{"formula": "low-density amorphous structure of InGaZnO₄ at 4.75 grams per cubic centimetre", "case": "O atom (neighbours Ga at 1.91 Å (which has 4 O), Zn at 2.02 Å (4 O), In at 2.18 Å (4 O), In at 2.21 Å (5 O); 3.13 Å from the defect) at an O vacancy with one H 3.1 Å away (charge 0; as H on metal; the missing O was bonded to 1 In, 1 Ga and 1 Zn; the metals nearest to the vacant site are In at 1.7 Å, Zn at 2.2 Å, Zn at 3.2 Å, In at 3.4 Å and Ga at 3.4 Å)", "xc": "r²SCAN", "remark": "not checked against measurements; a learned potential made the glass; this form is never the stable one in HSE06", "¹⁷O Fermi contact term [MHz]": -63.5, "oxygen-17 principal hyperfine parameter A of smallest magnitude [MHz]": -52.5, "intermediate-magnitude principal value of the ¹⁷O hyperfine tensor [MHz]": -52.9, "¹⁷O hyperfine principal value (largest in magnitude) [MHz]": -85.1}
{"formula": "In-Ga-Zn oxide (amorphous, 1:2:1 metal atomic ratio)", "case": "O atom (neighbours Ga at 1.93 Å (which has 4 O), Ga at 1.97 Å (4 O), In at 2.34 Å (5 O), In at 2.36 Å (6 O); 3.12 Å from the defect) at an O vacancy holding one H (charge 0; as H on metal; the missing O was bonded to 1 In, 1 Ga and 1 Zn; nearest metals Zn at 1.7 Å, Ga at 2.0 Å, In at 2.6 Å, Ga at 3.1 Å and Ga at 3.3 Å)", "xc": "r²SCAN", "remark": "not checked against measurements; a learned potential made the glass; it may ionize in a larger cell; this form is never the stable one in HSE06", "¹⁷O Fermi contact term [MHz]": -46.3, "oxygen-17 principal hyperfine parameter A of smallest magnitude [MHz]": -38.4, "intermediate-magnitude principal value of the ¹⁷O hyperfine tensor [MHz]": -38.8, "¹⁷O hyperfine principal value (largest in magnitude) [MHz]": -61.7}
{"formula": "non-crystalline In-Zn oxide of metal composition In:Zn = 2:1", "case": "O atom (neighbours In at 2.14 Å (which has 5 O), In at 2.23 Å (6 O), In at 2.30 Å (6 O), In at 2.33 Å (4 O); 2.84 Å from the defect) at an O vacancy with one H 3.3 Å away (charge 0; as H on metal; the missing O was bonded to 1 In and 2 Zn; the metals nearest to the vacant site are In at 2.0 Å, In at 2.0 Å, In at 2.6 Å, In at 2.7 Å and In at 3.8 Å)", "xc": "LAK on r2SCAN geometries", "remark": "not checked against measurements; a learned potential made the glass; it may ionize in a larger cell; this form is never the stable one in HSE06", "¹⁷O Fermi contact term [MHz]": -53.1, "oxygen-17 principal hyperfine parameter A of smallest magnitude [MHz]": -44.1, "intermediate-magnitude principal value of the ¹⁷O hyperfine tensor [MHz]": -44.3, "¹⁷O hyperfine principal value (largest in magnitude) [MHz]": -70.9}
{"formula": "non-crystalline In-Zn oxide of metal composition In:Zn = 1:5", "case": "O atom (neighbours Zn at 1.89 Å (which has 3 O), Zn at 1.97 Å (4 O), Zn at 2.01 Å (4 O), In at 2.23 Å (4 O); 3.37 Å from the defect) at an O vacancy holding one H (charge 0; as H on metal; the missing O was bonded to 3 In; nearest metals In at 2.1 Å, In at 2.2 Å, In at 2.8 Å, In at 3.5 Å and Zn at 3.6 Å)", "xc": "r²SCAN", "remark": "not checked against measurements; a learned potential made the glass; it may ionize in a larger cell; this form is never the stable one in HSE06", "¹⁷O Fermi contact term [MHz]": -75.0, "oxygen-17 principal hyperfine parameter A of smallest magnitude [MHz]": -64.0, "intermediate-magnitude principal value of the ¹⁷O hyperfine tensor [MHz]": -65.0, "¹⁷O hyperfine principal value (largest in magnitude) [MHz]": -97.0}
{"formula": "non-crystalline Ga-Zn oxide of metal composition Ga:Zn = 2:1", "case": "O atom (neighbours Ga at 1.90 Å (which has 4 O), Ga at 1.91 Å (5 O), Ga at 1.94 Å (3 O); 3.02 Å from the defect) at an O vacancy holding one H (charge 0; as H on metal; the missing O was bonded to 2 Ga and 2 Zn; nearest metals Zn at 1.9 Å, Ga at 2.0 Å, Zn at 2.4 Å, Ga at 2.4 Å and Zn at 3.4 Å)", "xc": "HSE06 on r2SCAN geometries", "remark": "not checked against measurements; a learned potential made the glass; it may ionize in a larger cell; this form is never the stable one in HSE06", "¹⁷O Fermi contact term [MHz]": -108, "oxygen-17 principal hyperfine parameter A of smallest magnitude [MHz]": -99.0, "intermediate-magnitude principal value of the ¹⁷O hyperfine tensor [MHz]": -100, "¹⁷O hyperfine principal value (largest in magnitude) [MHz]": -125}
{"formula": "In-Ga-Zn oxide (amorphous, 1:4:1 metal atomic ratio)", "case": "O atom (neighbours Ga at 1.90 Å (which has 4 O), Ga at 1.91 Å (3 O), In at 2.08 Å (4 O); 2.65 Å from the defect) at an O vacancy holding one H (charge 0; as H on metal; the missing O was bonded to 3 Ga; nearest metals Ga at 1.8 Å, Ga at 2.1 Å, Ga at 2.3 Å, Zn at 2.8 Å and Ga at 3.1 Å)", "xc": "HSE06 on r2SCAN geometries", "remark": "not checked against measurements; a learned potential made the glass; this form is never the stable one in HSE06", "¹⁷O Fermi contact term [MHz]": -64.9, "oxygen-17 principal hyperfine parameter A of smallest magnitude [MHz]": -56.3, "intermediate-magnitude principal value of the ¹⁷O hyperfine tensor [MHz]": -56.5, "¹⁷O hyperfine principal value (largest in magnitude) [MHz]": -81.7}
{"formula": "In-Ga-Zn oxide (amorphous, 5:1:6 metal atomic ratio)", "case": "O atom (neighbours Zn at 1.94 Å (which has 4 O), Zn at 1.96 Å (4 O), In at 2.10 Å (6 O); 3.28 Å from the defect) at an O vacancy holding one H (charge 0; as H on metal; the missing O was bonded to 2 In and 2 Zn; nearest metals In at 1.7 Å, In at 2.1 Å, Zn at 2.5 Å, Zn at 2.7 Å and Zn at 2.9 Å)", "xc": "r²SCAN", "remark": "not checked against measurements; a learned potential made the glass; it may ionize in a larger cell; this form is never the stable one in HSE06", "¹⁷O Fermi contact term [MHz]": -32.1, "oxygen-17 principal hyperfine parameter A of smallest magnitude [MHz]": -23.6, "intermediate-magnitude principal value of the ¹⁷O hyperfine tensor [MHz]": -23.6, "¹⁷O hyperfine principal value (largest in magnitude) [MHz]": -49.0}
{"formula": "amorphous In-Ga-Zn oxide (In:Ga:Zn = 10:1:1)", "case": "O atom (neighbours Ga at 1.85 Å (which has 4 O), In at 2.05 Å (4 O), In at 2.46 Å (6 O); 3.06 Å from the defect) at an O vacancy (charge +1; the missing O was bonded to 3 In; nearest metals In at 2.2 Å, In at 2.3 Å, In at 2.8 Å, Zn at 3.6 Å and In at 3.7 Å)", "xc": "r²SCAN", "remark": "not checked against measurements; a learned potential made the glass; it may ionize in a larger cell; this form is never the stable one in HSE06", "¹⁷O Fermi contact term [MHz]": -40.1, "oxygen-17 principal hyperfine parameter A of smallest magnitude [MHz]": -30.4, "intermediate-magnitude principal value of the ¹⁷O hyperfine tensor [MHz]": -30.7, "¹⁷O hyperfine principal value (largest in magnitude) [MHz]": -59.2}
{"formula": "amorphous In-Ga oxide (In:Ga = 1:5)", "case": "O atom (neighbours Ga at 1.80 Å (which has 4 O), Ga at 1.95 Å (5 O), Ga at 2.12 Å (4 O); 2.65 Å from the defect) at an O vacancy holding one H (charge 0; as H on metal; the missing O was bonded to 1 In and 2 Ga; nearest metals Ga at 1.8 Å, Ga at 2.2 Å, In at 2.2 Å, Ga at 2.9 Å and Ga at 3.3 Å)", "xc": "LAK on r2SCAN geometries", "remark": "not checked against measurements; a learned potential made the glass; it may ionize in a larger cell; this form is never the stable one in HSE06", "¹⁷O Fermi contact term [MHz]": -34.1, "oxygen-17 principal hyperfine parameter A of smallest magnitude [MHz]": -26.7, "intermediate-magnitude principal value of the ¹⁷O hyperfine tensor [MHz]": -26.9, "¹⁷O hyperfine principal value (largest in magnitude) [MHz]": -48.8}
{"formula": "amorphous In-Ga-Zn oxide (In:Ga:Zn = 1:3:6)", "case": "O atom (neighbours Ga at 1.89 Å (which has 5 O), Zn at 1.95 Å (4 O), Zn at 2.12 Å (4 O), Ga at 2.17 Å (4 O); 2.84 Å from the defect) at an O vacancy with one H 2.4 Å away (charge 0; as H on metal; the missing O was bonded to 1 Ga and 2 Zn; the metals nearest to the vacant site are Zn at 1.6 Å, Ga at 1.8 Å, Ga at 2.7 Å, Zn at 2.9 Å and Zn at 3.4 Å)", "xc": "LAK on r2SCAN geometries", "remark": "not checked against measurements; a learned potential made the glass; this form is never the stable one in HSE06", "¹⁷O Fermi contact term [MHz]": -64.1, "oxygen-17 principal hyperfine parameter A of smallest magnitude [MHz]": -51.1, "intermediate-magnitude principal value of the ¹⁷O hyperfine tensor [MHz]": -51.8, "¹⁷O hyperfine principal value (largest in magnitude) [MHz]": -89.4}